DFT results

Formula	Space group	Functional	Formation energy per atom [eV atom⁻¹]
VCrP	Pnma	PBE	-0.65
Cs7Na5Ce4F24	P21	r2SCAN+U	-3.54
LaThTe<sub>2</sub>Cl<sub>3</sub>	Cmcm, #63	r2SCAN+rVV10	-2.05
Pb₃CeLi₂	P-3m1, no. 164	PBE	-0.34
LiPdAu<sub>2</sub>Sn<sub>4</sub>	P6<sub>3</sub>mc, #186	r2SCAN	-0.34
ErOs<sub>3</sub>Si<sub>2</sub>	Imma, #74	PBE	-0.42
SrAlSbTe4	P21/c	r2SCAN	-0.82
Li<sub>3</sub>Ru<sub>5</sub>Si<sub>2</sub>	I4/mmm, #139	r2SCAN	-0.14
SrEu4O5	I4/m	r2SCAN	-3.01
Na<sub>13</sub>Ni<sub>7</sub>O<sub>20</sub>	P1, #1	r2SCAN+U	-1.26
LiSrP	Pnma, #62	PBE	-1.00
Hg<sub>3</sub>Ti<sub>5</sub>O<sub>12</sub>	P2, #3	PBE	-2.29